Calculated properties

Compound & Theory & Metalens zone efficiency at 532 nm [%] \\
\hline
gamma-tellurium dioxide & Meep, on r2SCAN with the gap of HSE06 & 33.6 \\